{"formula": "Ba2ZnBi2", "sg": "Cmc21", "case": "(100) surface, 4.9 Å film", "xc": "DFT (PBEsol)", "surface energy σ [J m-2]": 0.54}
{"formula": "H1 Na1 Sb2 Sr3 (010) surface", "sg": "Immm", "case": "12.2 Å film", "xc": "r2SCAN meta-GGA", "computed lowest direct band-gap energy E_dir [eV]": 0.316}
{"formula": "Mo1 Nb3 Ru2", "case": "(010) thin film, about 13 Å thick ({110} on the underlying cubic axes), with Rh for the outermost Ru", "xc": "DFT (PBEsol)", "near-Fermi-level density of states (DOS, window half-width ≈ 0.2 eV) [states/eV per atom]": 0.730}
{"formula": "Ag1 Bi1 Sr1 (11-20) surface", "sg": "P63mc", "case": "7.3 Å film", "xc": "HSE06 hybrid DFT", "remark": "doubtful: it includes the strain energy of another functional's geometry", "surface energy σ [J m-2]": 0.61}
{"formula": "Mg4 Sr1 (001) surface", "sg": "I4/m", "case": "10.6 Å film", "xc": "HISS", "work function φ [eV]": 3.34}
{"formula": "Cu2 O3 (010) surface", "sg": "Fdd2", "case": "8.9 Å film", "xc": "HSE06 hybrid DFT", "surface energy σ [J m-2]": 1.29}
{"formula": "Ca1 O3 Ti1 (10-11) surface", "sg": "R-3", "case": "4.4 Å film", "xc": "DFT (PBEsol)", "conduction band minimum below the vacuum level [eV]": 1.54}
{"formula": "Al2 Au1 Ti3", "sg": "P4/mmm", "case": "neutral Al(Au) center, 24-atom cell, from the pure elements", "xc": "HSE06 hybrid DFT", "remark": "doubtful: it includes the strain energy of another functional's geometry", "formation energy E_f [eV]": -0.33}
{"formula": "Ir1 Ni2 Ru4", "sg": "P3m1", "case": "Pt(Ru) center (site 5 of 8), 12.5% Pt", "xc": "r2SCAN+rVV10", "near-Fermi-level density of states (DOS, window half-width ≈ 0.4 eV) [states/eV per atom]": 1.142}
{"formula": "Al1 In1 N2 O2 Zn2", "sg": "Pc", "xc": "HSE06 hybrid DFT", "remark": "doubtful: it includes the strain energy of another functional's geometry", "mixing enthalpy with respect to Pca21 ZnAlNO and Pca21 ZnInNO [meV/atom]": 31.00}
{"formula": "Hf2TaSe4Te2", "sg": "C2/m", "case": "sheet, 1 layer", "xc": "r2SCAN+D3(BJ)", "mean NN distance [angstrom]": 2.671, "thickness between the outermost atoms [angstrom]": 3.781, "unit-cell edge length a [angstrom]": 3.732, "cell parameter along the b axis [angstrom]": 19.41}
{"formula": "Ba2 I6 K1 Tl1", "sg": "R3", "case": "Cs(Ba) center (site 1 of 2), 1 in 8", "xc": "DFT (PBEsol)", "computed width of the largest electronic gap close to E_F [eV]": 3.369, "computed HOMO-LUMO energy gap ΔE_HL [eV]": 0.104}
{"formula": "Cd1 Cl8 Hg1 K2 Pd1", "sg": "Cm", "xc": "HSE06 hybrid DFT", "average distance from Hg to its 2 nearest neighbors [angstrom]": 2.347, "average distance from Cd to its 2 nearest neighbors [angstrom]": 2.411}
{"formula": "Mo1 Nb6 Ru1", "sg": "I4/mmm", "xc": "SevenNet-0 (machine-learned potential)", "bulk modulus B_0 [GPa]": 214}
{"formula": "Ga6 La1 Y2", "sg": "P-31m", "case": "neutral La(Y) center, 27-atom cell, from the pure elements", "xc": "DFT (PBEsol)", "formation energy E_f [eV]": 0.05}
{"formula": "Al2 Cu1 Ir2 Ni1 Zr2", "sg": "P-4m2", "case": "neutral Ir(Al) center, 32-atom cell, from the pure elements", "xc": "r2SCAN meta-GGA", "formation energy E_f [eV]": 1.50}
{"formula": "B4 Ir3 Rh3 Sc2", "sg": "P2/m", "case": "Au(Rh) center (site 1 of 3), 1 in 6", "xc": "AM05", "near-Fermi-level density of states (DOS, window half-width ≈ 0.4 eV) [states/eV per atom]": 0.405}
{"formula": "As1 Au1 La1 (11-20) surface", "sg": "P63/mmc", "case": "8.8 Å film", "xc": "DFT (PBEsol)", "near-Fermi-level density of states (DOS, window half-width ≈ 0.2 eV) [states/eV per atom]": 0.555}
{"formula": "Sc1 Zr7 (010) surface", "sg": "Immm", "case": "9.8 Å film", "xc": "HSE06 hybrid DFT", "computed E_gap [eV]": 0.00}
{"formula": "Al7 Cr1", "sg": "Fm-3m", "case": "neutral V(Al) center (next to 10 Al and 2 Cr), 32-atom cell, Al-rich", "xc": "DFT (PBEsol)", "remark": "doubtful", "formation energy E_f [eV]": 0.96}
{"formula": "Ir1 Na1 S2 (11-20) surface", "sg": "P-3m1", "case": "9.1 Å film", "xc": "r2SCAN meta-GGA", "mean NN distance [angstrom]": 2.434, "slab thickness d between the centres of the outermost atoms [angstrom]": 7.535, "min. internuclear distance [angstrom]": 2.257}
{"formula": "m-HfO2 (110) surface", "case": "10.8 Å film", "xc": "HSE06 hybrid DFT", "surface energy σ [J m-2]": 1.48}
{"formula": "Rh3 Sc1 Y2 (100) surface", "sg": "Cmmm", "case": "9.4 Å film", "xc": "HSE06 hybrid DFT", "work function φ [eV]": 3.68}
{"formula": "Cu3 Ga2 Y1", "sg": "P63/mmc", "xc": "DFT (PBEsol)", "ΔE_f [eV per atom]": -0.36}